First-principles data

| Crystal | Symmetry | Method | Result |
|---|---|---|---|
| LaNi2GeSb | P4/nmm | r²SCAN | Ni–Ge nearest-neighbor distance 2.41 Å; Ni–Sb nearest-neighbor distance 2.54 Å; La–Ge nearest-neighbor distance 3.21 Å |
| K2MnI2Br4 | No. 12 | r2SCAN+U+rVV10 | Mn–Br nearest-neighbor distance 2.49 Å; Mn–I nearest-neighbor distance 2.76 Å; K–Br nearest-neighbor distance 3.37 Å |
| ZrTiMn11 | No. 8 | r²SCAN | first-neighbor distance r(Mn–Mn) 2.47 Å; Ti–Mn nearest-neighbor distance 2.53 Å; Zr–Mn nearest-neighbor distance 2.99 Å |
| calcium zincate (CaZn2(OH)6·2H2O) | - | r²SCAN | O–H nearest-neighbor distance 0.96 Å; Zn–O nearest-neighbor distance 1.94 Å; Ca–O nearest-neighbor distance 2.33 Å |
| Ba8CuAu3 | No. 166 | r2SCAN+rVV10 | Ba–Cu nearest-neighbor distance 3.22 Å; Ba–Au nearest-neighbor distance 3.24 Å |
| DyRh2B2C | No. 139 | r²SCAN | B–C nearest-neighbor distance 1.49 Å; Rh–B nearest-neighbor distance 2.18 Å; Dy–C nearest-neighbor distance 2.66 Å |
| Na3Ba3Bi2As | No. 189 | r2SCAN+rVV10 | Na–As nearest-neighbor distance 3.19 Å; Na–Bi nearest-neighbor distance 3.33 Å; Ba–As nearest-neighbor distance 3.37 Å |
| Sr2Tc2Si2C | No. 12 | r²SCAN | Tc–C nearest-neighbor distance 1.91 Å; Tc–Si nearest-neighbor distance 2.40 Å; Sr–C nearest-neighbor distance 2.88 Å |
| Sc2CuIn3 | No. 25 | r²SCAN | Cu–In nearest-neighbor distance 2.58 Å; first-neighbor distance r(In–In) 2.82 Å; Sc–In nearest-neighbor distance 3.01 Å; Sc–Cu nearest-neighbor distance 3.02 Å |
| Zr2ZnSb3 | No. 115 | r²SCAN | Zn–Sb nearest-neighbor distance 2.80 Å; Zr–Sb nearest-neighbor distance 2.95 Å |
| KTlCu2Cl6 | R-3 | r2SCAN+rVV10 | Cu–Cl nearest-neighbor distance 2.20 Å; Tl–Cl nearest-neighbor distance 2.67 Å; K–Cl nearest-neighbor distance 3.05 Å |
| Sc5CuAl4 | P4/mmm | r²SCAN | Sc–Cu nearest-neighbor distance 2.78 Å; Sc–Al nearest-neighbor distance 2.95 Å |